Simulation summary

Task: estimate the vdW-DF-cx result for GaTeCl (Pnnm).
Answer: net magnetic moment 0.00 μB/atom

Q: What does r2SCAN+rVV10 give for AcRaI5 (P2_1/m)?
A: The net magnetic moment is 0.00 μB/atom.

Q: What does r²SCAN give for NbScO4 (I-4)?
A: The net magnetic moment is 0.00 μB/atom.

Task: estimate the r²SCAN result for D88 V5Si3 (remark: the magnetic order is undecided).
Answer: net magnetic moment 0.24 μB/atom

Task: estimate the HSE06+D3 result for Al3Be2As3I4 (C222_1).
Answer: net magnetic moment 0.00 μB/atom

Q: What does r²SCAN give for ZrIr5AuAl3 (I4/mmm)?
A: The net magnetic moment is 0.00 μB/atom.

Q: What does r2SCAN+rVV10 give for InTiSeBr5 (P2/m)?
A: The net magnetic moment is 0.00 μB/atom.

Q: What does GGA-PBEsol give for MgPtP (Pnma)?
A: The net magnetic moment is 0.00 μB/atom.

Q: What does r²SCAN give for YSrKF6 (Imm2)?
A: The net magnetic moment is 0.00 μB/atom.

Q: What does r²SCAN give for NiYSi (Pnma)?
A: The net magnetic moment is 0.00 μB/atom.

Task: estimate the r²SCAN result for ZrSiTe (I4/mmm).
Answer: net magnetic moment 0.00 μB/atom

Task: estimate the HSE06+D3 result for SiAs2 (Pbam).
Answer: net magnetic moment 0.00 μB/atom

Q: What does vdW-DF3-opt2 give for CsSbO3 (R-3)?
A: The net magnetic moment is 0.00 μB/atom.

Q: What does r2SCAN+rVV10 give for ordered K0.5Na0.5ZnP (P-3m1)?
A: The net magnetic moment is 0.00 μB/atom.

Task: estimate the r²SCAN result for TiLi2TeO6 (R-3).
Answer: net magnetic moment 0.00 μB/atom

Q: What does r2SCAN+rVV10 give for Hf2TlTe4 (C2/m)?
A: The net magnetic moment is 0.00 μB/atom.